DFT results

InGaZnO4 quenched into the amorphous state at 3 K ps⁻¹, Zn atom (bonded to 4 O; 3.81 Å from the defect) at an O vacancy (charge 0; the missing O was bonded to 1 In, 1 Ga and 2 Zn; nearest metals Zn at 1.4 Å, Zn at 1.7 Å, In at 2.3 Å, Ga at 2.7 Å and Ga at 3.1 Å); LAK on r2SCAN geometries (remark: such values missed their lab check; a learned potential made the glass; includes a lasting rearrangement of the glass); electric quadrupole interaction constant C_Q(⁶⁷Zn) 25.5 MHz